single C atom on free-standing 1L h-BN with a 5-7-7-5 Stone–Wales defect, the relaxed defect's two sides differ, and one is called the upper, where it lands from above by HSE06-D3(BJ) on r2SCAN+rVV10 geometries (remark: bonds of the sheet break open; the atom heals the defect) → magnitude of the strongest oppositely oriented atomic moment, PAW-sphere integration 0.18 μB, maximum local moment magnitude, PAW-sphere integrated 0.32 μB, calculated zone-center energy gap in a periodic sheet of 72 atoms 2.01 eV